[r²SCAN] Sn5Al12CdO24 in Pm, (100)-oriented surface (remark: may be polar): γ_surf = 1.0 J/m^2